DFT results

| Formula | Symmetry | Case | Method | Remark | Substitution energy [eV] |
|---|---|---|---|---|---|
| Mg2PdZn5 | I4/mmm | Mn substituting for Mg, 1 in 8 | HSE06 | doubtful | 0.09 |
| Ca1 Sc1 Se2 | P4/mmm | Ca-site Na (NaCa), 1 out of 8 | HSE06 | doubtful: it includes the strain energy of another functional's geometry | 0.72 |
| Cr5 V3 | Im$\bar{3}$m | Cr-site Ni (Ni$_{\mathrm{Cr}}$) (next to 8 Cr), 1 out of 20 | MACE-MPA-0 (machine-learned potential) | - | 0.60 |
| Ga4 Pd6 Y1 | P$\bar{6}$m2 | Ga-site Hg (HgGa) (9-fold site), 1 out of 12 | HSE06 | doubtful: it includes the strain energy of another functional's geometry | 2.01 |